Computed values

With HISS, we obtain for Si on Ga's site with added H near the interface of SiO2 on the polar faces of GaN (3.3 Å from the SiO$_2$/Ga-face GaN(0001) interface (interface 1), on the GaN side) (remark: one site in one model; its depth differs with its charge; the same calculation in HSE06 missed its lab check) an ε(+2/+1) − E$_{VBM}$, GaN of 2.73 eV and an ε(+1/0) − E$_{VBM}$, GaN of 3.16 eV.